First-principles data

compound & symmetry & case & method & result \\
\hline
cubic Mg$_{3}$NiO$_{4}$ & Pm-3m & -3% uniaxial strain along [110] & HSE06 & maximum phonon frequency at Γ (simulation cell) 605.5 cm⁻¹; largest single-site spin moment (m$_{max}$) 1.678 Bohr magnetons; energy relative to the unstrained structure 8.725 meV atom⁻¹; σ (uniaxial, tension positive) -10.35 GPa \\
trigonal SrInSnH & P3m1 & - & PBE0+SOC & maximum phonon frequency at Γ (simulation cell) 1149 cm⁻¹ \\
monoclinic GeS & P2$_{1}$/m & - & r2SCAN+D3(BJ) & maximum phonon frequency at Γ (simulation cell) 427.5 cm⁻¹ \\
monoclinic Sb & C2/m & - & rVV10 & maximum phonon frequency at Γ (simulation cell) 147.9 cm⁻¹ \\
orthorhombic Ag$_{2}$Te & P2$_{1}$2$_{1}$2$_{1}$ & - & PBEsol & maximum phonon frequency at Γ (simulation cell) 169.3 cm⁻¹ \\
orthorhombic Cu$_{2}$CdSiTe$_{2}$S$_{2}$ & Fmm2 & - & HSE06 & maximum phonon frequency at Γ (simulation cell) 458.3 cm⁻¹; mixing enthalpy with respect to I-42m Cu$_{2}$CdSiS$_{4}$ and I-42m Cu$_{2}$CdSiTe$_{4}$ 54.16 meV atom⁻¹ \\
orthorhombic FrRbKNaOBr$_{2}$ & Imm2 & - & r2SCAN & maximum phonon frequency at Γ (simulation cell) 317.2 cm⁻¹; mixing enthalpy with respect to I4mm FrRbK$_{2}$OBr$_{2}$ and I4mm FrRbNa$_{2}$OBr$_{2}$ -3.955 meV atom⁻¹ \\
trigonal ZrVBr$_{6}$ & P-31m & - & r2SCAN+D3(BJ) & maximum phonon frequency at Γ (simulation cell) 278.5 cm⁻¹; largest single-site spin moment (m$_{max}$) 2.512 Bohr magnetons \\